Simulation summary

compound; case; method; remark; d_min(Hf–O) [Å]; maximum bond distance r_max(Hf–O) [Å]; Hf(surface)-O(adsorbate) bond distance [Å]
bare, unpassivated (001) surface of the monoclinic polymorph of HfO₂; "surface Hf atom (bonded to 4 O, and to O of the adsorbate; 0.8 Å below the adsorbate-free surface's top heavy atom) beside intact adsorbed acetylacetone (enol), 0.95 nm⁻² coverage"; r²SCAN+rVV10; "the surface is metastable, as it has a lower form; at best metastable, as a reacted form is lower; a bond of the surface opens"; 1.92; 2.19; 2.00